First-principles data

We ran hybrid DFT (HSE06) on LuNi4As2 [P42/mnm] (r2SCAN structure) and found that its ρλ along the a axis at constant λ is 16.9 ×10⁻¹⁶ Ω m², its (ρ₀λ)_c, constant mean free path is 14.1 ×10⁻¹⁶ Ω m² and its ρ·λ (constant-MFP model, with ρ taken as 3/Tr σ) is 15.8 ×10⁻¹⁶ Ω m². When the 108 O atoms in amorphous ternary oxide containing indium and gallium in a mole ratio of 1 to 5 (defect-free, quenched sample 2) is calculated with DFT (r2SCAN) (remark: not checked against measurements; a learned potential made the glass), the std dev of initial-state ΔBE(O 1s) over atomic sites is 0.34 eV, the initial-state min(EB) − ⟨EB⟩ for O 1s is -0.85 eV and the largest positive deviation of the initial-state O 1s core-electron binding energy (CEBE) from its mean over the atoms is 1.13 eV.